Mn2PtAg in F222, #22 was studied in SOGGA11, where its net spin moment equals 2.07 μB/atom.

SrIrO3 in P63mc, #186 was studied in PBEsol, where its heat of formation equals -1.64 eV/atom.

SnGe3 in I-42d, #122 was studied in r²SCAN, where its average volume per atom equals 25.7 A^3/atom.

Within r²SCAN, a substitutional Ga impurity at the Sn site (site 1 of 2) in TiPt12Sn3 in P4/mmm, #123 (1 of 6 replaced) is found to have a ΔE_sub of -0.41 eV.

Ba6Mo3WO18 in R3, #146 was studied in GAM, where its orientationally averaged effective hole mass (harmonic average) equals 6.867 m0.

Within LDA, Ag substituting for Ru in RuO2 in P42/mnm (1 in 8) is found to have a density of states N(E) averaged over approximately E_F ± 0.4 eV of 0.565 states/eV per atom.

Within r2SCAN+D3(BJ), Si substituting for Ga in GaI2 in C2/m (1 in 8) is found to have a calculated widest gap in the density of states around E_F of 0.631 eV and a calculated HOMO-LUMO energy gap ΔE_HL of 0.000 eV.

A substitutional Pb impurity at the Al site in FePd6Al in P4/mmm, #123 (1 of 4 replaced) was studied in r²SCAN, where its density of states N(E) averaged over approximately E_F ± 0.4 eV equals 0.673 states/eV per atom, its electron spin polarization in an energy window around E_F equals -19.45 %, its net spin magnetization integrated over the cell equals 18.54 μ_B and its highest spin magnetic moment among all atomic sites equals 3.604 μ_B.

A neutral Al vacancy (site 1 of 2) in Sc4AgAl3 in Pmmm (32-atom cell, from the pure elements) was studied in r²SCAN, where its ΔE_f equals 1.65 eV.

A substitutional P impurity at the Se site (site 2 of 2) in Y4InSe3 in I4/mmm, #139 (1 of 15 replaced) was studied in r2SCAN+SOC, where its density of states N(E) averaged over approximately E_F ± 0.4 eV equals 0.281 states/eV per atom.

A neutral Si vacancy (next to 1 Mo, 5 Si and 4 W) in WMoGeSi3 in P4/mmm (48-atom cell) was studied in PBEsol, where its density of states N(E) averaged over approximately E_F ± 0.4 eV equals 0.264 states/eV per atom.

CdZn5O6 in C2/m was studied in HISS, where its calculated widest gap in the density of states around E_F equals 3.199 eV and its calculated HOMO-LUMO energy gap ΔE_HL equals 3.199 eV.